{"compound": "PdY2(210) surface", "space_group": "Pnma", "method": "PBEsol", "surface energy γ [J/m^2]": 1.17}
{"compound": "Ta5C3N3", "space_group": "C2/m", "method": "r²SCAN", "volume per atom [Å³/atom]": 11.5}
{"compound": "C4H2B3N3", "space_group": "R3m", "method": "r²SCAN+rVV10", "formation energy from the elements [eV atom⁻¹]": -0.73}
{"compound": "Fe2P (diiron phosphide)", "space_group": "P-62m", "experiment": "formation enthalpy -160.25 kJ/mol, or -0.55363 eV/atom (298 K)", "method": "r²SCAN", "formation energy from the elements [eV atom⁻¹]": -0.31}
{"compound": "Ru3B", "space_group": "P-3m1", "method": "r²SCAN", "volume per atom [Å³/atom]": 11.8}
{"compound": "Cu3Co8V5Ti3Si8(142) surface", "space_group": "Pmm2", "system": "without spin polarization", "method": "r²SCAN", "remark": "may be polar", "surface energy γ [J/m^2]": 2.40}
{"compound": "V11SrAs8O35", "space_group": "P4", "method": "r²SCAN+U", "volume per atom [Å³/atom]": 13.5}
{"compound": "Cs20As4PoS15F8", "space_group": "Cm", "method": "r²SCAN", "ρ [g/cm³]": 3.57, "ΔE vs. competing phases [meV per atom]": 68, "E_coh [eV atom⁻¹]": 3.23}